Simulation summary

At the r2SCAN+rVV10 level, a (321) slab of In₄BiTe₂ [I4₁/amd] shows a surface energy of 0.38 J m⁻².
According to r2SCAN, the (110) surface of Au2InGaTe4 [Pccm] has a surface energy of 0.30 J m⁻².
At the r2SCAN level, a (111) slab of NaAl(CN₂)₂ [C2/m] shows a surface energy of 0.30 J m⁻².
According to r2SCAN, a (051) slab of CuAl₂Si₂As₅ [C2] (remark: may be polar) has a surface energy of 0.84 J m⁻².